Formula & Space group & System & lab value & Theory & Result \\
\hline
TiSi & Cmmm & +3.38% shear deformation between [010] and [001] & - & LDA & lowest optical phonon at the zone centre (negative if imaginary) 133.8 cm⁻¹ \\
ZrC & Fm$\bar{3}$m & same cell size and shape as ZrN & unstrained ZrC (Fm-3m): bulk modulus 206 GPa (298 K) & PBEsol & bulk modulus 320 GPa \\
ordered Al$_{0.2}$Sc$_{0.8}$N & I4/m & -0.75% axial strain in the [001] direction & - & GLLB-SC & calculated smallest direct gap 2.405 eV \\
Al$_2$B$_2$N$_3$As & Amm2 & - & - & PBEsol & density 3.273 g/cm³; mean distance to the nearest neighbour 1.631 Å; lattice constant a 2.886 Å; lattice constant b 7.281 Å; lattice constant c 9.296 Å; mean distance from the As site to its 2 nearest neighbours 2.158 Å \\
alpha-NaAsF$_6$ & - & - & - & PBE & density 3.154 g/cm³; mean distance to the nearest neighbour 1.890 Å \\
RbSrCoO$_3$ & Cmce & - & - & PBE+U & largest spin moment on one atom 2.880 μB \\
Sr$_2$GaTaO$_6$ & I4/m & -3% strain along the [001] axis, no transverse cell relaxation & - & HSE06@PBE & calculated band gap 6.10 eV \\
PbF$_4$ & I4/mmm & - & density 6.7 g/cm³ (293 K), a = 4.247, c = 8.028 Å & PBE+D3(BJ) & density 6.030 g/cm³; mean distance to the nearest neighbour 2.065 Å; lattice constant a 4.354 Å; mean distance from the Pb site to its 6 nearest neighbours 2.115 Å \\